Computed values

TASK predicts that an interface-adjacent H interstitial in the SiO2/GaN(1-100) heterostructure (on the a-SiO2 side, 0.9 Å from interface 2, bonds: 1 O at charge +1, 1 Si at charge -1) (remark: one site in one model; shallow levels aren't counted; its depth differs with its charge) has an equilibrium trap charge state with the Fermi level at Ev of GaN of 1 e and an equilibrium charge state with EF at the conduction band edge of GaN of -1 e.